Calculated properties

Compound  System  Theory  Remark  r(Rh···O) of the scissile bond in the transition structure [angstrom]  O-H bond length in the transition state (forming bond) [angstrom]  abs(ν<sub>imag</sub>) at the TS, rigid slab [1/cm]  net Bader charge of the adsorbate at the transition state [e]  E<sub>ZPE</sub>(TS) − E<sub>ZPE</sub>(IS) [eV]
reaction Rh(acac)(CO)2* + H* → Rh(CO)2* + Hacac* on Rh(111) precovered with 10.2 H per nm²  1.57 nm² cell, Hacac: acetylacetone (enol), acac: acetylacetonate  rev-vdW-DF2  the barrier may be too low, as DFT didn't follow the whole path; DFT didn't follow the whole path  2.80  0.99  35  -0.45  0.08